First-principles data

HISS predicts that the hydrogen-fluorine pair (H$_{i}$–F$_{i}$) in monoclinic hafnia (P2$_1$/c) (total magnetization (μB): 1 for q = -1, 0 for q = -2, metastable minimum for q = -2) (remark: one charge is never the lowest (negative U); a lower electronic state was found; the pair isn't bound at some charges; one charge would lose its carrier to a band; such values missed their lab check) has an E$_{abs}$ for electron photoemission to the conduction band from q = -2 (vertical) of 0.84 eV.
r2SCAN+rVV10 gives the band of the Si-H stretch of SiH bonded to three C (the higher in wavenumber of 2 such; 2 modes per cell) at the reacting site after the step Si-H* + HfCl4 → Si-HfCl3* + HCl on 4H-SiC(0001) with each surface Si atom singly terminated by hydrogen (simulation cell of 1.0 nm²) (remark: not checked against measurements; the product may have lower forms) an IR intensity per cell from the dynamic dipole normal to the surface of 13 km/mol.
HSE06 + Boltzmann transport with a constant mean free path predicts that Hf2Al (I4/mcm) (r2SCAN structure) (remark: the same calculation in r2SCAN missed its lab check; so anisotropic that a polycrystal's value can lie far from the mean) has an ordinary Hall coefficient R$_0$ at 295 K in a weak field parallel to a (negative for electron-like carriers) of 0.223 ×10⁻¹⁰ m³/C, an initial slope dρ_H/dB of the ordinary Hall resistivity at 295 K for B ∥ c (negative if electron-like) of 7.03 ×10⁻¹⁰ m³/C and a direction-averaged initial slope dρ_H/dB of the ordinary Hall resistivity at 295 K (negative if electron-like) of 2.49 ×10⁻¹⁰ m³/C.
GGA-PBEsol gives sulfur on a lattice site in silver (Ag) (remark: this method missed its lab check) a relaxation volume of 1.0 Å^3, a rate of change of formation energy with (111) in-plane biaxial tensile strain of -8 meV/% and a strain coefficient of the formation energy for uniaxial stress along [100], tension positive of -1 meV/%.
HSE06 on r2SCAN+rVV10 geometries predicts that Lu/Ta co-substituted ZrO$_2$ (monoclinic, P21/c) with cation fractions of 3.12% and 3.12%, respectively (no applied stress, one SQS realization with cell contents Zr$_{30}$LuTaO$_{64}$) (remark: not checked against measurements) has an energy above the polar orthorhombic phase (Pca2_1) of -60.0 meV per formula unit.
r2SCAN+rVV10//rev-vdW-DF2 gives Al(CH3)Cl2 adsorbed on Al/Ir-terminated IrAl(110) (remark: the same calculation in rev-vdW-DF2 missed its lab check on binding energies) a ΔG of adsorption at 200 °C and a pressure of 10 Pa, harmonic adsorbate model of -0.82 eV, a ΔG of adsorption at 300 °C and a pressure of 10 Pa, harmonic adsorbate model of -0.55 eV and a ΔG of adsorption at 400 °C and a pressure of 10 Pa, harmonic adsorbate model of -0.29 eV.
rev-vdW-DF2 predicts that CH$_2$CHO(ads) on Mo(110) has a Bader charge on the adsorbate (net) of -1.04 e, an adsorption-induced work function change at a coverage of one adsorbate per 1.12 nm² of -0.32 eV and a highest unscaled harmonic adsorbate frequency ω$_{max}$ of 3034 cm-1.
r2SCAN+rVV10 gives AlMe2Cl adsorbed on a free monolayer of MoS2, with one top S in 16 missing (associative (non-dissociative) adsorption at 0.72 nm⁻²) (remark: not checked against measurements) a ΔE$_{ads}$ relative to ½ [Al(CH3)2Cl]2(g) of 0.01 eV.